Within MACE-MPA-0 (machine-learned potential), HfZrSi2O8 (No. 6) is found to have an average volume per atom of 10.4 Å³ per atom.